Relaxed structures from a DFT study of these cases:
- HfCl4 adsorbed on a full inhibitor layer of aniline (bound by aniline → aniline*; 0.9 per nm²) on amorphous Al2O3 with 7.2 F per nm²
- the reaction F* + HfCl4 → Cl* + HfFCl3 at a full inhibitor layer of aniline (bound by aniline → aniline*; 0.9 per nm²) on amorphous Al2O3 with 7.2 F per nm²
- the reaction HfCl4 → HfCl3* + Cl* at a full inhibitor layer of aniline (bound by aniline → aniline*; 0.9 per nm²) on amorphous Al2O3 with 7.2 F per nm²
- the reaction [C6H7N]* + HfCl4 → [C6H7N]·HfCl4 at a full inhibitor layer of aniline (bound by aniline → aniline*; 0.9 per nm²) on amorphous Al2O3 with 7.2 F per nm²

They can include metastable forms and reference structures, such as a clean host or a free molecule. Learned potentials proposed many of the starting structures, and made any amorphous part.

A slab (Al36C6Cl4F8H13HfNO53), relaxed in r2SCAN+rVV10 with the first 52 atoms held:
122
Lattice="10.3634 0 0 -0.0736 10.699 0 0 0 27.5" pbc="T T F"
H 0.559 4.656 6
H 9.607 0.713 6.199
H 5.632 10.403 6.731
O 0.467 5.129 6.829
O 9.748 10.666 6.761
H 9.216 6.821 7.071
O 5.081 10.394 7.52
H 5.85 3.325 7.611
H 1.074 0.032 7.696
O 8.667 6.339 7.703
O 9.895 2.857 7.856
O 7.309 9.059 7.923
O 7.394 1.112 8.008
O 5.21 2.731 8.013
O 2.407 3.369 8.13
Al 9.449 4.684 8.081
Al 1.776 5.05 8.104
O 2.843 6.349 8.106
Al 8.641 10.293 8.097
O 1.708 0.529 8.281
Al 1.059 2.227 8.485
Al 5.694 1.061 8.626
O 7.882 4.029 8.639
O 9.609 8.793 8.656
Al 8.473 2.212 8.85
Al 5.698 9.097 8.78
Al 8.071 7.672 8.858
O 3.776 9.044 9.201
Al 3.864 3.176 9.336
O 0.419 4.942 9.326
O 9.387 0.712 9.424
Al 3.141 7.388 9.432
O 4.031 1.361 9.509
O 6.329 7.542 9.528
Al 2.936 10.63 9.5
O 5.972 10.427 9.972
Al 6.879 4.149 10.114
O 0.801 2.328 10.245
O 5.134 4.168 10.174
Al 10.305 8.272 10.16
O 1.593 7.613 10.329
O 9.011 7.104 10.36
O 7.605 2.534 10.503
O 2.728 4.054 10.619
Al 0.226 0.58 10.739
O 4.096 6.629 10.674
Al 0.954 4.024 10.781
O 1.936 10.629 10.955
O 7.274 5.504 11.122
Al 5.875 6.843 11.183
O 9.971 9.604 11.252
Al 4.009 4.947 11.604
Al 8.877 5.946 11.706
Al 5.893 10.089 11.679
O 10.072 4.614 11.882
Al 8.139 1.84 12.041
Al 1.987 7.24 12.041
O 9.81 1.258 12.238
O 6.344 8.377 12.21
O 7.027 0.546 12.473
O 2.478 5.629 12.518
O 5.219 5.719 12.639
O 0.308 7.44 12.656
Al 2.599 10.425 12.696
O 4.471 10.544 12.674
Al 10.077 9.136 12.903
O 2.758 8.539 12.973
O 8.069 3.261 13.084
O 2.3 1.421 13.348
O 5.223 2.482 13.257
O 8.621 5.921 13.521
O 0.884 10.185 13.607
Al 9.547 4.307 13.701
Al 0.44 1.199 13.768
Al 5.758 0.702 13.924
F 0.403 3.002 13.913
Al 7.06 8.452 13.94
O 8.84 8.52 13.95
Al 3.628 2.335 14.036
Al 6.638 3.179 14.128
Al 2.275 5.235 14.263
Al 9.966 6.953 14.349
Al 5.141 5.94 14.383
O 3.262 3.899 14.54
O 0.564 5.433 14.47
Al 2.764 8.145 14.72
O 6.634 9.969 14.706
O 3.476 6.536 14.819
O 6.487 7.051 14.821
O 6.875 1.708 15.009
O 6.191 4.627 14.96
F 4.315 1.068 15.064
O 9.489 1.209 15.1
F 1.065 7.877 15.157
O 8.769 4.113 15.414
Al 7.642 5.631 15.423
Al 7.851 0.361 15.633
F 3.419 9.373 15.582
F 9.025 6.737 15.872
Al 9.599 2.712 16.099
F 0.805 2.993 16.565
Cl 9.072 9.72 17.04
F 6.906 0.501 17.213
N 7.071 5.668 17.377
F 8.746 2.196 17.515
H 5.156 3.801 17.517
C 5.648 5.893 17.625
C 4.778 4.809 17.652
H 7.336 4.78 17.805
C 5.182 7.19 17.793
H 5.868 8.03 17.76
H 2.738 4.188 17.869
C 3.421 5.03 17.859
H 7.607 6.388 17.861
C 3.827 7.4 18.02
C 2.946 6.324 18.051
H 1.89 6.494 18.229
H 3.467 8.41 18.171
Hf 8.085 0.591 18.916
Cl 10.179 0.749 19.919
Cl 6.854 2.341 19.881
Cl 7.053 9.47 20.009

A molecule (C6Cl4H7HfN), relaxed in r2SCAN+rVV10:
19
C6Cl4H7HfN
N 0.728 -1.202 0.376
C -0.336 -0.231 0.403
C -1.429 -0.383 -0.441
C -2.437 0.571 -0.433
C -2.358 1.671 0.412
C -1.263 1.811 1.256
C -0.25 0.863 1.255
H 0.359 -2.123 0.157
H 1.157 -1.278 1.294
H -1.485 -1.237 -1.105
H -3.288 0.45 -1.091
H -3.147 2.412 0.415
H -1.195 2.662 1.922
H 0.607 0.976 1.908
Hf 2.65 -0.986 -1.12
Cl 3.01 0.972 0.096
Cl 4.539 -0.903 -2.482
Cl 3.12 -3.014 -0.038
Cl 1.016 -1.031 -2.783
